Formula	Space group	Case	Method	Remark	Vertical distance of nitrogen above the slab's uppermost atom [Å]	Shortest N–Al adsorbate–substrate distance [Å]
tetragonal Al2 Cu1	I4/mcm	freestanding 1.12-nm-thick (101)-oriented thin film, 18 atomic layers, both faces Al-terminated and cut 0.34 Å above the next Cu layer, with 4.3 N atoms/nm² adsorbed in an ordered layer on the top face	r²SCAN	partly reconstructed from the ideal cut	-0.26	1.81